Computed values

C14H13ClN2PdS in P-1 by r²SCAN+rVV10 => Bader volume averaged over N sites 11.6 Å³, Bader volume averaged over H sites 6.6 Å³, Bader volume averaged over Pd sites 20.7 Å³, Bader volume averaged over C sites 10.2 Å³, Bader volume averaged over S sites 20.2 Å³, Bader volume averaged over Cl sites 33.2 Å³
BaAg2SiTeS3 in Cm, No. 8 by r²SCAN+rVV10 shifted to the HSE06 gap => n(589 nm) at 14° from the a axis 2.55, b-axis refractive index at 589 nm 2.72, n (λ = 589 nm, E at 52° to c) 2.79
Np2Br3Cl3 in P-6 by r²SCAN+rVV10 => first-neighbor distance r(Np–Cl) 2.91 angstrom, first-neighbor distance r(Np–Br) 3.05 angstrom
Na3Pu2HfSe6 in C2/m by r²SCAN+rVV10 => number of electrons in occupied 6d states per Pu atom 2.0, number of electrons in occupied 5f states per Pu atom 5.5, occupied Pu 5f band center relative to the Fermi level -0.95 eV, number of electrons in occupied 5d states per Hf atom 2.6, number of electrons in occupied 4p states per Se atom 4.7, occupied Se 4p band center relative to the Fermi level -3.79 eV
erbium iridium silicide ErIr2Si2 in I4/mmm, No. 139 by DFT-r2SCAN => volume 16 Å³ per atom
barium cobalt aluminum silicide BaCoAl4Si2 in P4/mmm, No. 123 by DFT-r2SCAN => bare Drude plasma energy 3.38 eV, minimum unscreened plasma energy over polarizations 3.23 eV, first (lowest) plasmon energy 14.16 eV, α_s (opaque sample) 46 %, daylight transmittance of a 10 nm film 21 %, width of the hyperbolic region 0.00 eV
La4Y3 in Immm by DFT-r2SCAN => closest La–La contact distance 3.69 angstrom, closest Y–Y contact distance 3.70 angstrom
LaGdZn2As2O2 in P4mm, No. 99 by DFT-r2SCAN => formation energy from the elements -2.0 eV atom⁻¹